| Compound | Space group | System | Functional | Remark | Result |
|---|---|---|---|---|---|
| gas-phase oxidative addition CuCp + CH3OH → CuH(CH3O)Cp | - | - | ωB97X-D3(BJ) | - | Δ‡S at 298 K and 1 bar (singlet PES, referenced to separated reactants) -141.9 J/(mol K); ΔZPVE from the separated reactants to the singlet TS -8.3 kJ/mol |
| orthorhombic Si2N2O (disilicon dinitride oxide) | Cmc2_1 | substitutional Co impurity at the Si site, charge +1, spin 3, about C1 symmetry, nucleus: Si with 1 O at 1.61 Å and 3 N at 1.71 to 1.76 Å, 3.22 Å from the atom with the most spin, mean of 2 alike | PBEsol on HSE06 geometries | not a gapped ground state in this method | N↑ − N↓ in the atom's Voronoi cell 0.014 electrons |